the gas-phase reaction Nb(SiH3)F4 → NbF4 + SiH3 was studied in a collision-limit estimate on r2SCAN-D4//PBE0-D3(BJ) (remark: not checked against measurements), where its common logarithm of an upper bound on the high-pressure-limit rate constant in s⁻¹ at 200 °C equals -1.3, its common logarithm of an upper bound on the high-pressure-limit rate constant in s⁻¹ at 300 °C equals 2.0 and its common logarithm of an upper bound on the high-pressure-limit rate constant in s⁻¹ at 400 °C equals 4.4.